First-principles data

C₂H₆Zn (P2₁/c, monoclinic) was studied in r2SCAN+D3(BJ), where its effective mass of electrons equals 1.07 m_0.

Ca₂SnTe₃ (P3̄m1, trigonal) was studied in LDA, where its effective mass of electrons equals 0.42 m_0.

Within HLE17, NaF₅ (I4₁/amd, tetragonal) is found to have an effective mass of electrons of 0.51 m_0.

Within PBEsol, LiLaTi₂O₆ (Amm2, orthorhombic) is found to have an effective mass of electrons of 1.05 m_0.

CaC4O4 (I41/amd) was studied in LAK, where its effective mass of electrons equals 2.01 m_0.

Within GLLB-SC, CdH₂F₄ (Fddd, orthorhombic) is found to have an effective mass of electrons of 0.61 m_0.

Within HSE06, K₄Cu₂AsSb (Amm2, orthorhombic) is found to have an effective mass of electrons of 0.29 m_0.

Within HSE06, RbKCdTe (F-43m) is found to have an effective mass of electrons of 0.35 m_0.

InSc₄N₅ (I4/m, tetragonal) was studied in r2SCAN, where its effective mass of electrons equals 0.52 m_0.

Within PBEsol, Li₂HgSiSeTe₃ (P1, triclinic) is found to have an effective mass of electrons of 0.22 m_0.

Within r2SCAN+D3(BJ), Ba₂SrCl₆ (P6̄2m, hexagonal) (using the Ba₂SrBr₆ cell parameters) is found to have an effective mass of electrons of 0.60 m_0.

Ag₃YGa₂Se₆ (I4̄, tetragonal) was studied in PBEsol, where its effective mass of electrons equals 0.14 m_0.

Within BLYP, Tl2SnSeTe (P21/m) is found to have an effective mass of electrons of 0.20 m_0.

LaGaOSe₂ (P4/nmm, tetragonal) was studied in MGGAC, where its effective mass of electrons equals 1.20 m_0.

Within LDA, chalcopyrite ZnSiP2 (I-42d) (-1.6% biaxial strain in the (001) plane) is found to have an effective mass of electrons of 0.31 m_0. In experiments on unstrained ZnSiP2 (I-42d), the electron mass is 0.4 m_e (single crystal).

pre-perovskite lead titanium oxide (at a pressure of 10 GPa) was studied in PBEsol, where its effective mass of electrons equals 1.00 m_0.

YSeCl (Pmmn, orthorhombic) (using the YSCl cell parameters) was studied in MGGAC, where its effective mass of electrons equals 0.68 m_0.

MgHgZn₂Te₄ (Amm2, orthorhombic) was studied in PBEsol, where its effective mass of electrons equals 0.05 m_0.

C₁₈H₈N₄O₂ (C2/m, monoclinic) (uniaxially strained by -2% along [100]) was studied in rVV10 (remark: doubtful), where its effective mass of electrons equals 2.64 m_0.

Within HSE06, reidite (zirconium orthosilicate) is found to have an effective mass of electrons of 3.68 m_0.

Within HSE12, NaSrSb (P6₃/mmc, hexagonal) is found to have an effective mass of electrons of 0.13 m_0.

Within r2SCAN+D3(BJ), Sn₂S₃Se (C2/m, monoclinic) ((001) in-plane biaxial strain of +1%) is found to have an effective mass of electrons of 0.40 m_0.

HfZrGe2O8 (C2/m) was studied in r2SCAN, where its effective mass of electrons equals 0.39 m_0.

Within TASK, BaAl₂Fe₂O₇ (P6₃/m, hexagonal) (at a pressure of 4.5 GPa) is found to have an effective mass of electrons of 4.34 m_0.